According to r²SCAN, H at the Σ17 (410)[001] symmetric tilt grain boundary in fcc Cu (one solute atom per 0.79 nm²) (remark: only its sign was checked against measurements) has a Rice-Wang ΔW_sep per solute, most favorable free-surface site on either side of the fracture (< 0 embrittling) of -0.44 eV and a ΔW_sep (solute at its lowest-energy fracture-surface site) of -0.09 J m⁻².
According to RPBE, Cl substituting for Ni at the (111) twin boundary in MnP-type NiSi (one solute atom per 1.14 nm²) (remark: not checked against measurements; the cut leaves faces that lie above the crystal's plain ones) has a Rice-Wang strengthening energy per solute atom (positive = strengthening, negative = embrittling), solute left at its as-cleaved site of -4.22 eV.
According to r²SCAN, Co at the coincidence interface of Ru(0001) with N-terminated TiN(111) (one solute atom per 1.01 nm², matched at 16:13 surface cells, rotated by 13.9°, TiN strained by 0.3% and 0.3%) (remark: this method missed its lab check; an idealized interface, with no sites tried inside the TiN) has a change in ideal work of separation per segregant atom, Rice-Wang thermodynamic model, segregant on the Ru fracture surface (negative if embrittling) of 0.19 eV and a ΔW_sep (solute on the Ru fracture surface) of 0.03 J m⁻².
At the RPBE level, Mn substituting for Al at the Σ5 (310)[001] symmetric tilt grain boundary in CsCl-type RuAl (one solute atom per 0.84 nm²) (remark: not checked against measurements; the host has moments that may be an artifact) shows a Rice-Wang ΔW_sep per solute, most favorable free-surface site on either side of the fracture (< 0 embrittling) of 0.05 eV.
At the RPBE level, oxygen segregated at the Mo(001)∥TiN(001) coincidence interface (solute coverage 1 atom per 0.79 nm², 8:9 coincidence cell, 45° rotation, TiN strained -0.7% and -0.7%) (remark: the same calculation in r2SCAN missed its lab check; an idealized interface, with no sites tried inside the TiN) shows a change in ideal work of separation per segregant atom, Rice-Wang thermodynamic model, segregant on the Mo fracture surface (negative if embrittling) of -1.77 eV.
At the RPBE level, bcc Nb Σ5 (210)[001] symmetrical tilt grain boundary with Co impurity (solute coverage of one atom per 0.98 nm²) (remark: only its sign in r2SCAN was checked against measurements; the two sides sheared, so it depends on the coverage) shows a Rice-Wang strengthening energy per solute atom (positive = strengthening, negative = embrittling), solute left at its as-cleaved site of 0.60 eV.
According to GGA-PBEsol, W at the coincidence interface of Ru(0001) with N-terminated WC-type TaN(0001) (one solute atom per 1.01 nm², matched at 16:13 surface cells, rotated by 13.9°, TaN strained by 2.2% and 2.2%) (remark: the same calculation in r2SCAN missed its lab check; an idealized interface, with no sites tried inside the TaN; the fracture surfaces are metastable) has a Rice-Wang embrittlement energy per solute atom, signed negative for embrittlers and positive for cohesion enhancers, solute ending up on the TaN fracture surface of 0.76 eV.
At the GGA-PBEsol level, interstitial H at the (211) twin boundary in θ-CuAl2 (solute coverage of one atom per 0.74 nm²) (remark: not checked against measurements) shows a Rice-Wang ΔW_sep per solute, most favorable free-surface site on either side of the fracture (< 0 embrittling) of -0.52 eV.
At the GGA-PBEsol level, Ti at the Ir(111)/β-Si3N4(0001) coincidence interface (solute coverage 1 atom per 1.60 nm², 25:3 coincidence cell, 30° rotation, Si3N4 strained 3.2% and 3.2%) (remark: the same calculation in r2SCAN missed its lab check; an idealized interface, with no sites tried inside the Si3N4) shows a change in ideal work of separation per segregant atom, Rice-Wang thermodynamic model, segregant on the Ir fracture surface (negative if embrittling) of 0.28 eV.
At the GGA-PBEsol level, Cu substituting for Al at the coincidence interface of Al3Sc(111) with Ta-terminated WC-type TaN(0001) (solute coverage 1 atom per 0.87 nm², 1:4 coincidence cell, 0° rotation, TaN strained -1.6% and -1.6%) (remark: the same calculation in r2SCAN missed its lab check; an idealized interface, with no sites tried inside the TaN; the conductor would break within itself first) shows a Rice-Wang embrittlement energy per solute atom, signed negative for embrittlers and positive for cohesion enhancers, solute ending up on the Al3Sc fracture surface of 0.17 eV.
According to RPBE, Bi at the Cu(111)/α-Al2O3(0001) coincidence interface with O-terminated α-Al2O3 (solute coverage 1 atom per 0.72 nm², 13:4 coincidence cell, 13.9° rotation, Al2O3 strained -4.2% and -4.2%) (remark: the same calculation in r2SCAN missed its lab check; an idealized interface, with no sites tried inside the Al2O3; the host has moments that may be an artifact; the fracture surfaces are metastable; the conductor would break within itself first; the bare oxygen-rich face may have a lower form) has a change in ideal work of separation per segregant atom, Rice-Wang thermodynamic model, segregant on the Cu fracture surface (negative if embrittling) of -0.86 eV.
According to r²SCAN, Co at the (10-12)[1-210] symmetric tilt grain boundary in hcp Ru (one solute atom per 0.69 nm²) (remark: only its sign was checked against measurements) has a Rice-Wang strengthening energy per solute atom (positive = strengthening, negative = embrittling), solute left at its as-cleaved site of 0.12 eV and a change in the Griffith work of interfacial separation due to the solute (solute left at the site where cleavage finds it) of 0.03 J m⁻².
According to r²SCAN, Mg at the Σ17 (530)[001] symmetrical tilt grain boundary in body-centred cubic Mo (solute coverage of one atom per 0.87 nm²) (remark: only its sign was checked against measurements) has a Rice-Wang ΔW_sep per solute, most favorable free-surface site on either side of the fracture (< 0 embrittling) of -1.84 eV and a ΔW_sep (solute at its lowest-energy fracture-surface site) of -0.34 J m⁻².
According to GGA-PBEsol, Si at the Rh(111)/α-Al2O3(0001) coincidence interface with Al-terminated α-Al2O3 (solute coverage 1 atom per 0.75 nm², 3:1 coincidence cell, 30° rotation, Al2O3 strained -2.2% and -2.2%) (remark: the same calculation in r2SCAN missed its lab check; an idealized interface, with no sites tried inside the Al2O3; the cell's two interfaces act on each other across the thin layer) has a change in ideal work of separation per segregant atom, Rice-Wang thermodynamic model, segregant on the Rh fracture surface (negative if embrittling) of -0.17 eV.
According to r²SCAN, interstitial F at the Σ11 (113)[1-10] symmetric tilt grain boundary in fluorite NiSi2 (one solute atom per 0.72 nm²) (remark: not checked against measurements) has a Rice-Wang strengthening energy per solute atom (positive = strengthening, negative = embrittling), solute left at its as-cleaved site of -1.07 eV, a change in the Griffith work of interfacial separation due to the solute (solute left at the site where cleavage finds it) of -0.24 J m⁻² and a segregation energy to the free surface from an interstitial site in bulk NiSi2, solute left where cleavage leaves it (negative if bound) of -3.41 eV.
According to RPBE, P substituting for Si at the coincidence interface of C54 TiSi2(001) with Si-terminated 3C-SiC(111) (interfacial area of 0.59 nm² per solute, 3:7 surface-cell matching, rotated 10.7°, strains of 1.6% and 1% applied to SiC, a the shortest and c the longest lattice axis) (remark: the same calculation in r2SCAN missed its lab check; an idealized interface, with no sites tried inside the SiC; includes a transfer of charge that parted faces wouldn't have) has a Rice-Wang embrittlement energy per solute atom, signed negative for embrittlers and positive for cohesion enhancers, solute ending up on the SiC fracture surface of -0.89 eV.
According to r²SCAN, Cu substituting for Co at the coincidence interface of Si-terminated CoSi2(111) with β-Si3N4(0001) (one solute atom per 0.49 nm², matched at 4:1 surface cells, rotated by 0°, Si3N4 strained by -1.2% and -1.2%) (remark: this method missed its lab check; an idealized interface, with no sites tried inside the Si3N4; the fracture surfaces are metastable) has a Rice-Wang embrittlement energy per solute atom, signed negative for embrittlers and positive for cohesion enhancers, solute ending up on the CoSi2 fracture surface of -0.10 eV and a change in work of separation per unit area, solute on the CoSi2 fracture surface of -0.03 J m⁻².
According to RPBE, O at the Cu(111)/Ta-terminated rock-salt TaN(111) coincidence interface (solute coverage 1 atom per 0.72 nm², 13:9 coincidence cell, 13.9° rotation, TaN strained -2.3% and -2.3%) (remark: the same calculation in r2SCAN missed its lab check; an idealized interface, with no sites tried inside the TaN; the partner has distorted; the conductor would break within itself first) has a change in ideal work of separation per segregant atom, Rice-Wang thermodynamic model, segregant on the Cu fracture surface (negative if embrittling) of 1.03 eV.
According to r²SCAN, Co substituting for Ru at the metastable form of the coincidence interface of RuAl(110) with O-terminated α-quartz SiO2(0001) (solute coverage 1 atom per 1.26 nm², 10:6 coincidence cell, 0° rotation, SiO2 strained 1.1% and -1%) (remark: this method missed its lab check; an idealized interface, with no sites tried inside the SiO2; the partner has distorted; the clean interface may be only metastable; the host has moments that may be an artifact; the interface was relaxed in a higher electronic state; the conductor would break within itself first; the fracture surfaces are metastable; the bare oxygen-rich face may have a lower form) has a Rice-Wang embrittlement energy per solute atom, signed negative for embrittlers and positive for cohesion enhancers, solute ending up on the RuAl fracture surface of 0.62 eV and a change in work of separation per unit area, solute on the RuAl fracture surface of 0.08 J m⁻².
At the GGA-PBEsol level, Pd at the coincidence interface of Cu(111) with Ta-terminated trigonal Ta2N(0001) (one solute atom per 0.72 nm², matched at 13:9 surface cells, rotated by 13.9°, Ta2N strained by -1.2% and -1.2%) (remark: the same calculation in r2SCAN missed its lab check; an idealized interface, with no sites tried inside the Ta2N; the conductor would break within itself first) shows a change in ideal work of separation per segregant atom, Rice-Wang thermodynamic model, segregant on the Cu fracture surface (negative if embrittling) of -0.07 eV.
At the RPBE level, interstitial H segregated to the tetragonal MoSi2(110)/TiN(111) interface with N termination of the TiN (solute coverage 1 atom per 0.71 nm², 4:9 coincidence cell, 0.1° rotation, TiN strained 0.9% and 0.6%) (remark: the same calculation in r2SCAN missed its lab check; an idealized interface, with no sites tried inside the TiN; the fracture surfaces are metastable) shows a Rice-Wang embrittlement energy per solute atom, signed negative for embrittlers and positive for cohesion enhancers, solute ending up on the TiN fracture surface of -1.10 eV.
At the GGA-PBEsol level, Sb substituting for Si at the coincidence interface of tetragonal WSi2(110) with Ti-terminated TiN(111) (one solute atom per 0.71 nm², matched at 4:9 surface cells, rotated by 0.2°, TiN strained by 1.2% and 0.4%) (remark: the same calculation in r2SCAN missed its lab check; an idealized interface, with no sites tried inside the TiN; the conductor would break within itself first) shows a Rice-Wang embrittlement energy per solute atom, signed negative for embrittlers and positive for cohesion enhancers, solute ending up on the WSi2 fracture surface of -2.00 eV.
According to GGA-PBEsol, Si substituting for Cu at the metastable form of the coincidence interface of Al-terminated θ-CuAl2(001) with Ta-terminated WC-type TaN(0001) (solute coverage 1 atom per 1.08 nm², 3:15 coincidence cell, 15° rotation, TaN strained 0.1% and -3.7%) (remark: the same calculation in r2SCAN missed its lab check; an idealized interface, with no sites tried inside the TaN; the clean interface may be only metastable; the fracture surfaces are metastable; a lower, rearranged form isn't counted; the conductor would break within itself first) has a Rice-Wang embrittlement energy per solute atom, signed negative for embrittlers and positive for cohesion enhancers, solute ending up on the CuAl2 fracture surface of 0.34 eV.
At the r²SCAN level, Al3Sc (L12, Cu3Au structure type), Σ5 (210)[001] symmetric tilt GB, Ni on Al site (solute coverage of one atom per 1.12 nm²) (remark: not checked against measurements) shows a Rice-Wang strengthening energy per solute atom (positive = strengthening, negative = embrittling), solute left at its as-cleaved site of 1.25 eV, a change in the Griffith work of interfacial separation due to the solute (solute left at the site where cleavage finds it) of 0.18 J m⁻² and a FS segregation energy of the solute from a substitutional site in bulk Al3Sc, solute remaining at the site exposed by cleavage (negative = bound) of 0.29 eV.
According to r²SCAN, boron segregated at the W(001)∥TiN(001) coincidence interface (solute coverage 1 atom per 0.80 nm², 8:9 coincidence cell, 45° rotation, TiN strained -0.2% and -0.2%) (remark: this method missed its lab check; an idealized interface, with no sites tried inside the TiN) has a change in ideal work of separation per segregant atom, Rice-Wang thermodynamic model, segregant on the W fracture surface (negative if embrittling) of 0.00 eV and a ΔW_sep (solute on the W fracture surface) of 0.00 J m⁻².
According to RPBE, Ni substituting for Si at the (011) twin boundary in C54 TiSi2 (one solute atom per 1.13 nm², with a the shortest axis and c the longest) (remark: not checked against measurements; the fracture surfaces are metastable) has a Rice-Wang ΔW_sep per solute, most favorable free-surface site on either side of the fracture (< 0 embrittling) of -0.61 eV.
At the GGA-PBEsol level, Ni impurity at the Σ9 (114)[1-10] symmetric tilt grain boundary in body-centered cubic W (solute coverage of one atom per 0.85 nm²) (remark: only its sign in r2SCAN was checked against measurements) shows a Rice-Wang strengthening energy per solute atom (positive = strengthening, negative = embrittling), solute left at its as-cleaved site of -0.45 eV.
At the r²SCAN level, Cu segregant at the O-terminated Rh(111)/SiO2(0001) coincidence interface (SiO2 as α-quartz) (solute coverage 1 atom per 0.81 nm², 13:4 coincidence cell, 13.9° rotation, SiO2 strained -1.5% and -1.5%) (remark: this method missed its lab check; an idealized interface, with no sites tried inside the SiO2; the host has moments that may be an artifact; the fracture surfaces are metastable; the bare oxygen-rich face may have a lower form) shows a change in ideal work of separation per segregant atom, Rice-Wang thermodynamic model, segregant on the Rh fracture surface (negative if embrittling) of -0.53 eV and a ΔW_sep (solute on the Rh fracture surface) of -0.10 J m⁻².
According to RPBE, Si substituting for Al at the coincidence interface of RuAl(110) with Ta-terminated WC-type TaN(0001) (one solute atom per 1.51 nm², matched at 6:10 surface cells, rotated by 24.7°, TaN strained by 1.6% and -0.5%) (remark: the same calculation in r2SCAN missed its lab check; an idealized interface, with no sites tried inside the TaN; the conductor would break within itself first) has a Rice-Wang embrittlement energy per solute atom, signed negative for embrittlers and positive for cohesion enhancers, solute ending up on the TaN fracture surface of 2.95 eV.
According to r²SCAN, Cl substituting for Mo at the coincidence interface of tetragonal MoSi2(110) with N-terminated wurtzite AlN(000-1) (one solute atom per 0.71 nm², matched at 4:9 surface cells, rotated by 0.1°, AlN strained by -2.8% and -3.1%) (remark: this method missed its lab check; an idealized interface, with no sites tried inside the AlN; the conductor would break within itself first; the fracture surfaces are metastable; includes a transfer of charge that parted faces wouldn't have) has a Rice-Wang embrittlement energy per solute atom, signed negative for embrittlers and positive for cohesion enhancers, solute ending up on the AlN fracture surface of -3.23 eV and a change in work of separation per unit area, solute on the AlN fracture surface of -0.73 J m⁻².
At the RPBE level, Co at the Rh(111)/β-Si3N4(0001) coincidence interface (solute coverage 1 atom per 1.56 nm², 25:3 coincidence cell, 30° rotation, Si3N4 strained 2% and 2%) (remark: the same calculation in r2SCAN missed its lab check; an idealized interface, with no sites tried inside the Si3N4; includes a transfer of charge that parted faces wouldn't have) shows a Rice-Wang embrittlement energy per solute atom, signed negative for embrittlers and positive for cohesion enhancers, solute ending up on the Si3N4 fracture surface of 0.90 eV.
At the RPBE level, Ni at the Cu(111)/TiN(111) coincidence interface with N-terminated TiN (solute coverage 1 atom per 0.66 nm², 4:3 coincidence cell, 30° rotation, TiN strained -2.4% and -2.4%) (remark: the same calculation in r2SCAN missed its lab check; an idealized interface, with no sites tried inside the TiN) shows a change in ideal work of separation per segregant atom, Rice-Wang thermodynamic model, segregant on the Cu fracture surface (negative if embrittling) of 0.08 eV.